First-principles data

[harmonic transition-state theory on rev-vdW-DF2] splitting of NH2NH* into co-products NH2* and NH* on the (10-15) face of ruthenium (remark: this method missed its lab check on barriers): log10 of the forward rate coefficient in s⁻¹ at 200 °C = 8.0, log10 of the forward rate coefficient in s⁻¹ at 300 °C = 9.0, log10 of the forward rate coefficient in s⁻¹ at 400 °C = 9.7, log10 of the reverse reaction rate per site in s⁻¹ at unit coverages and 300 °C = -9.2
[rev-vdW-DF2] N/Pt(111), 2 N adatoms per cell (4.2 nm⁻²), the most weakly bound one in its preferred site while the rest remain adsorbed (remark: metastable, as a structure with two adatoms bonded lies lower): maximum host-atom displacement induced by all N atoms in the cell = 0.12 Å, elastic energy stored in the cell's host lattice by all its nitrogen atoms = 0.25 eV
[RPBE] Al at the Σ3 symmetric tilt boundary with (112) boundary plane and [1-10] tilt axis in fcc Rh, areal solute density 1/0.71 nm⁻² (remark: only its sign in r2SCAN was checked against measurements): change in Griffith work of interfacial separation per solute atom (Rice-Wang, negative if embrittling), solute at the energetically preferred site on either fracture surface = -0.19 eV
[HSE] regular silicon-silicon bond near the interface of SiO2 with (001) silicon (structural model 3), 1.6 Å into the Si from interface 1, total charge +1, reaction: Si-H-Si → Si-Si + H on a nearby anion (remark: one path at one site in one model; the products have a lower arrangement; not checked against measurements): reverse activation energy = 0.91 eV, reaction energy ΔE_r (E_FS − E_IS) = 0.55 eV
[r2SCAN ΔSCF on r2SCAN+rVV10 geometries] pristine hexagonal La2O3(0001), surface O atom (bonded to La, and to Mo of the adsorbate; 1.8 Å above the adsorbate-free surface's top heavy atom) beside the adsorbed product of the step MoO2Cl2 → MoO2Cl* + Cl*, surface concentration Γ = 0.83 nm⁻² (remark: its lab check passed, but had no case like this; the substrate's O line converged slowly; the product may have lower forms): initial-state contribution to the substrate-referenced oxygen 1s binding-energy shift = 1.06 eV
[HSE06-D3(BJ)//r2SCAN+rVV10] bare anatase TiO2(101) slab, etch step Br2(g) → Br (on 1 O) + Br (on 1 Ti) (Br2 breaking its Br-Br bond), simulation box with 1.16 nm² in-plane area (remark: not checked against measurements; a lower path may exist): barrier height ΔE‡ above the adsorbed pre-reaction complex = 1.18 eV, energy of the transition state with respect to the infinitely separated reactants = 0.57 eV, reverse activation energy = 0.38 eV, effective activation energy E_a,eff (greatest rise from any state to any later state) = 1.18 eV
[HSE06 on r2SCAN geometries] amorphous Ga-Zn oxide (Ga:Zn = 1:1), H atom (neighbours Zn at 1.67 Å (which has 3 O), Zn at 1.90 Å (4 O); nearest O at 2.24 and 2.54 Å) at interstitial H (charge 0; as H on metal; nearest metals Zn at 1.7 Å, Zn at 1.9 Å, Ga at 3.1 Å, Zn at 3.4 Å and Ga at 3.6 Å) (remark: a learned potential made the glass; the structure isn't a minimum in HSE06; this form is never the stable one in HSE06): s-channel spin population in the atom's projector augmented-wave sphere = 0.213 electrons
[ωB97M-V//ωB97X-D3(BJ)] AlH(CH3)2 + SiH4 → Al(SiH3)(CH3)2 + H2 (silylation, gas phase) (remark: not checked against measurements): activation enthalpy ΔH‡ at 298 K for the singlet pathway from isolated reactants = 108.2 kJ mol⁻¹
[r²SCAN] copper(I) oxide in Pn-3m, lithium at an interstitial site, in the lowest-energy configuration along its migration path (remark: not checked against measurements): lowest principal elastic dipole moment at charge +1 and E_F = E_v (positive sign: defect expands the lattice) = -8.1 eV, middle of the three eigenvalues of the elastic dipole P, charge state q = +1, Fermi level pinned at the VBM, P > 0 for expansion = -7.4 eV, P_1 in the +1 charge state for E_F = E_v (elastic dipole principal values ordered P_1 ≥ P_2 ≥ P_3, positive for dilatation of the crystal) = -5.0 eV
[rev-vdW-DF2//r2SCAN+rVV10] SiCl4 on hydroxyl-covered β-Ga2O3(010), terminal OH density 5.8 nm⁻², bridging OH density 5.8 nm⁻², coverage 0.73 per nm², reacted: split into SiCl3 (on O) and Cl (on Ga), 1 Si-Cl bond opened (remark: not checked against measurements; other products may be lower): reactive adsorption energy from the gas (negative if exothermic) = -1.62 eV
[r²SCAN] a-InGaZnO (In:Ga:Zn = 2:2:1), Ga atom (bonded to 4 O at 1.81 to 1.95 Å), pristine, quenched model 3 (remark: such values missed their lab check; a learned potential made the glass): ⁷¹Ga quadrupolar coupling constant C_Q = 18.0 MHz, quadrupole asymmetry parameter η = 0.61
[ωB97X-D3(BJ)] ZnCl2 + HCOOH → Zn(HCOO)Cl + HCl (gas-phase protonolysis): distance between the newly bonded Zn and O atoms in the first product = 2.03 Å, Mayer bond order between the newly bonded Zn and O atoms in the first product = 0.99, q_Zn (Hirshfeld, product 1) = 0.61 e, length of the new hydrogen–chlorine bond in the second reaction product = 1.28 Å, H–Cl Mayer bond order in the second product (new bond) = 0.99
[HISS + transition-state theory with r2SCAN prefactors] V_O defect in amorphous In-Ga-Zn oxide, In/Ga/Zn = 1/3/6, structure 5, 154 atoms per cell (remark: a learned potential made the glass; not checked against measurements): Arrhenius activation energy of the defect diffusivity (q = +2, 100–400 °C) = 1.81 eV, log10 of the diffusion pre-exponential factor D_0 in cm²/s, charge state +2, 100 to 400 °C = -0.7
[PBEsol + Boltzmann transport with electron-phonon scattering] antifluorite Rh2As (remark: the same calculation in r2SCAN missed its lab check on Hall coefficients for a constant mean free path): weak-field ordinary Hall coefficient at 295 K = 2.78 ×10⁻¹⁰ m³/C, phonon-limited Hall mobility μ_H at 295 K = 64 cm2/V·s
[LAK + Boltzmann transport with a constant mean free path] cubic Laves phase Al2Lu, at the r2SCAN equilibrium geometry (remark: not checked against measurements): transverse Lorentz-force magnetoresistance Δρ/ρ (mean over three axes, B × MFP = 100 T nm) = 1.5 %, transverse Lorentz-force magnetoresistance Δρ/ρ (mean over three axes, B × MFP = 1000 T nm) = 44 %, orbital LMR at B × MFP = 100 T nm (mean of three axes) = 1.1 %, orbital LMR at B × MFP = 1000 T nm (mean of three axes) = 28 %
[a collision-limit estimate on CCSD(T)//PBE0-D3(BJ)] gas-phase reaction GaMe3(OH2) → GaMe3 + H2O (remark: not checked against measurements; at the collision or kT/h limit): log10 of an upper bound on the high-pressure rate constant in s⁻¹ at 400 °C = 13.1